- RhPd₄Zn₅ (space group P4/mmm): r²SCAN enthalpy of formation -0.57 eV per atom
- ordered InAlSb₀.₅P₂.₅ (space group I4̄m2): HSE (remark: doubtful: it includes the strain energy of another functional's geometry) enthalpy of formation -0.23 eV per atom
- ordered Sb₂S₁.₅Se₁.₅, 2D sheet, isotropic in-plane strain of +4%: SCAN (remark: doubtful) ionization potential 5.89 eV
- MgAg2SiTe4 (space group I-42m), -1.5% uniaxial strain along [110]: HSE cell volume per atom 31.2 Å³/atom
- Sc₂S₃ (space group Fddd): r²SCAN (remark: doubtful) me* 0.48 m_0
- In₅GaAlP₇ (space group R3m), biaxial ε∥ = +1.2%, (0001) plane: GGA-PBEsol mh* (harmonic average over directions) 0.168 m_0, strain energy Es 3.037 meV/atom, ⟨σ∥⟩ (tension positive) 1.705 GPa
- ordered WAl₀.₅In₀.₅Se₄ (space group Cm): GGA-PBEsol (remark: doubtful: two programs disagree under PBEsol) index of refraction at 589 nm 3.081
- MnIrPt₆ (space group I4/mmm): r²SCAN+rVV10 calculated band gap 0.00 eV
- Fe₄IrRhSi₂ (space group P4̄m2): GGA-PBEsol (remark: doubtful) magnetocrystalline anisotropy energy (positive for an easy axis) 0.017 meV/atom, MCA energy density (+ easy axis, − easy plane) 0.230 MJ/m³
- cubic CaSiO₃ perovskite (space group Pm3̄m), uniaxial strain ∥ [001]: -4.5%, transverse dimensions constant: HSE average nearest-neighbor distance 1.889 angstrom, minimum first-shell coordination distance d_min of Si 1.705 angstrom, longest Si–X distance (X = first-shell neighbor) 1.785 angstrom
- BeCu2PbSe4 (space group Fmm2): r²SCAN density of states within about 0.4 eV of the Fermi energy 0.440 states/eV per atom
- Ba3NbFe2S9 (space group P-3m1), at 1 GPa: PBEsol+DMFT largest lasting magnetic moment of any d shell in the paramagnetic regime 2.815 μB, max. d-shell μ_inst 3.016 μB